First-principles data

| Formula | Case | Functional | Remark | Ionization energy [eV] |
|---|---|---|---|---|
| Ga₄In₂SSe₃Te₂ | nanosheet | HSE06@PBE | doubtful | 6.02 |